Computed values

When a shorted TiC/BaTiO3/TiC ferroelectric capacitor (tetragonal P4mm film, all layers (001)-oriented) (17 cation planes thick, ending in BaO, rock-salt TiC strained to fit the film, abrupt single-domain model) is calculated with r2SCAN+rVV10 (remark: this method missed its lab check; the electrode is strained by up to 8.2%; carriers spilled into the film in r2SCAN+rVV10, so barriers and fields reflect a pinned band edge, not the interface; includes any change in the interface's bonding), the change in the electron barrier on polarization switching (pointing away from the electrode minus toward it) is -0.31 eV, the change in the electron barrier on polarization switching (pointing away from the electrode minus toward it, scaled to a thick film) is -0.29 eV and the effective screening length is -0.037 Å.
We ran HSE06 ΔSCF on r2SCAN+rVV10 geometries on an O atom (bonded to H and C, and to Si of the surface) of intact adsorbed EtOH on dried amorphous SiO2, with strained, exposed Si and 1.4 free OH per nm² (coverage 0.69 per nm²) (remark: not checked against measurements; one small patch, and a learned potential made the glass; the surface is metastable, as it has a lower form) and found that its core-level O 1s binding-energy shift (relative to O bonded to H and C in gaseous EtOH) is 2.45 eV.
We ran r2SCAN+rVV10 on initially clean amorphous InGaZnO4 with 3.4 O atoms per nm² each replaced by 2 Br (1.16 nm² surface cell) (remark: a rebuilt layer, which a real surface needn't reach; one patch of a glass that a learned potential made) and found that its mean Bader charge before the modification (surface Ga bonded to 1 Br of the added atoms) is 1.93 e, its mean Bader charge after the modification (surface Ga bonded to 1 Br of the added atoms) is 1.84 e, its mean length of the intact back bonds to O before the modification (surface Ga bonded to 1 Br of the added atoms) is 1.866 Å and its mean length of the intact back bonds to O after the modification (surface Ga bonded to 1 Br of the added atoms) is 1.881 Å.
When MoO2Cl2 adsorbed on a full inhibitor layer of acetylacetone (enol) (bound by Hacac + NH2* → C5H7O2* + NH3; 3.4 per nm²) on amorphous Si3N4 with 4.3 NH2 and 4.3 NH per nm² (1.16 nm² cell) is calculated with optB88-vdW//r2SCAN+rVV10 (remark: not checked against measurements; one patch of a glass that a learned potential made; the slab has a lower form), the molecular adsorption energy (negative if bound) is -1.00 eV.
When the gas-phase reaction SbCl3(py) → SbCl3 + pyridine (py: pyridine) is calculated with a collision-limit estimate on CCSD(T)//PBE0-D3(BJ) (remark: not checked against measurements), the log10 of an upper bound on the high-pressure rate constant in s⁻¹ (200 °C) is 12.6.
When gaseous [GaH3]2 (name: gallium trihydride dimer) is calculated with ωB97M-V without VV10//ωB97X-D3(BJ), the dipole moment is 0.02 D.
We ran HSE06 on r2SCAN geometries on the prismatic stacking fault on (11-20) in CdS in P63mc (with a shift of 1/2[1-101]) (remark: not checked against measurements) and found that its fault energy is 245 mJ/m².
We ran hybrid DFT (HSE06) on Sb on Si's site in Si2N2O in Cmc21 (charge 0, spin 1/2, about C1 symmetry, nucleus: N with 2 Si at 1.71 to 1.72 Å and 1 Sb at 2.02 Å, 2.02 Å from the atom with the most spin) and found that its net p spin on the atom (in its PAW sphere) is 0.010 electrons.
We ran scalar-relativistic r2SCAN on an isolated pair of neutral Cl and Co atoms (lowest electronic state found) and found that its energy of the next electron configuration found above the lowest (1.4 Å apart) is 0.18 eV, its energy of the next electron configuration found above the lowest (1.5 Å apart) is 0.06 eV, its energy of the next electron configuration found above the lowest (1.6 Å apart) is 0.17 eV and its energy of the next electron configuration found above the lowest (1.8 Å apart) is 0.21 eV.
We ran DFT (PBEsol) on InTaS2 in P63/mmc (crystal structure from r2SCAN) (remark: without dispersion, so weakly bound layers or chains may lie too far apart) and found that its ballistic conductance per area (across the (0001) plane) is 0.216 ×10¹⁵ S/m², its ballistic conductance per area (across the (10-10) plane) is 0.353 ×10¹⁵ S/m², its ballistic conductance per area (across the (11-20) plane) is 0.349 ×10¹⁵ S/m² and its ballistic conductance per area (across the (10-11) plane) is 0.357 ×10¹⁵ S/m².
When P-doped Cu(111) (one substitutional dopant, site 4.1 Å below the surface) is calculated with RPBE on rescaled rev-vdW-DF2 geometries (remark: the same calculation in rev-vdW-DF2 missed its lab check on pure metals), the substitution energy (P taken from gaseous PH3 minus 3/2 H2, Cu returned to solid Cu) is 0.33 eV.
We ran r2SCAN+rVV10 on antipolar Pbca HfO2 co-doped with 6.25% Sc on the cation sublattice and 3.12% F on the anion sublattice (zero pressure, one Hf30Sc2O62F2 SQS) (remark: not checked against measurements) and found that its energy relative to the polar Pca21 phase is -18.2 meV per formula unit.
We ran RPBE//rev-vdW-DF2 on scission of CH2CCHC(CH2)O* into CH2CCHCCH2* and O* on the (011) face of PtSi terminated by Si (axes b < a < c) (remark: not checked against measurements; the surface itself rearranges) and found that its reaction energy (each species adsorbed separately) is 0.57 eV.
When the initial uptake of Si2H6 with no inhibitor on bare Si(100), with buckled dimers (p(2×2)) versus amorphous Si3N4 with 4.3 NH2 and 4.3 NH per nm² (precursor partial pressure 10 Pa) is calculated with transition-state theory on HSE06-D3(BJ)//r2SCAN+rVV10 (no better than guessing on published processes) (remark: r2SCAN+rVV10 missed its lab check on sticking probabilities; first steps on ideal surfaces, not a film's selectivity; one patch of a glass that a learned potential made; the limits are for a further step that takes 1 s or no time; the slab has a lower form; this approach missed its lab check on selectivity; uptake on Si3N4 may be too low), the lower limit of log10 of the uptake rate on bare Si over that on Si3N4 (500 °C) is 5.8, the lower limit of log10 of the uptake rate on bare Si over that on Si3N4 (600 °C) is 4.4, the upper limit of log10 of the uptake rate on bare Si over that on Si3N4 (500 °C) is 7.2 and the upper limit of log10 of the uptake rate on bare Si over that on Si3N4 (600 °C) is 6.3.
When the reaction Si-Si + H2O → Si-OH + H-Si of one molecule with one Si-Si bond in amorphous SiOₓ with x = 1.5 (modelled as Si44O66) (at one 2.31 Å bond picked as typical, with the attacked Si bonded to 1 O and 3 Si, and the leaving Si to 3 O and 1 Si at angles of 105°, 111° and 116° to the bond) is calculated with r2SCAN+rVV10 (remark: barely checked against measurements; the glass is a bond-switching model; other bonds change too; probably about 0.2 eV too low, to judge by coupled cluster on molecules), the transition-state energy (relative to the free gas and the empty glass) is 1.82 eV and the activation barrier (from the molecule's lowest state beside the bond) is 2.47 eV.
When the elementary step TaCl2* → TaCl* + Cl* on the N-terminated (10-11) surface of ε-phase TaN is calculated with optB88-vdW//rev-vdW-DF2 (remark: the same calculation in rev-vdW-DF2 missed its lab check), the activation barrier from the adsorbed reactant is 0.21 eV.